{"formula": "Al13In2GeP12As4", "sg": "P1", "xc": "GGA-PBE", "remark": "doubtful", "largest spin moment on one atom [μB]": 0.014}
{"formula": "Mg2Cd2STe3", "sg": "Pmm2", "case": "Ga substituting for Cd (next to 4 Te), 1 in 8", "xc": "HSE06+D3(BJ)", "theoretical widest gap near the Fermi level [eV]": 1.534, "largest spin moment on one atom [μB]": 0.106}
{"formula": "hafnon (hafnium silicate)", "case": "(110) surface plane, 9.4 Å thick film", "xc": "GGA-PBEsol", "ionization potential [eV]": 7.92}
{"formula": "Hf3TiS5Se3", "sg": "P3m1", "xc": "PBE+D3(BJ)", "lattice constant a [Å]": 3.599, "lattice constant c [Å]": 23.33}
{"formula": "low cristobalite (silica)", "case": "(001) surface plane, 5.3 Å thick film", "observed": "SiO2 (amorphous): ionisation energy = 9.4 eV", "xc": "PW91", "ionization potential [eV]": 8.11}
{"formula": "silicon(001) surface", "sg": "C2/m", "case": "4.7 Å slab, dangling bonds saturated with H", "observed": "bulk Si (diamond structure, Fd-3m): band gap = 1.12 eV", "xc": "HSE06@PBE", "theoretical band gap [eV]": 2.61}
{"formula": "zinc tin arsenide", "sg": "R3m", "case": "neutral zinc vacancy, 28-atom supercell", "xc": "r²SCAN", "density of states within about 0.4 eV of the Fermi level [states/eV per atom]": 0.204}
{"formula": "GaAl2In2Y3N8", "sg": "Cm", "xc": "GGA-PBEsol", "mean electronic relative permittivity": 8.996}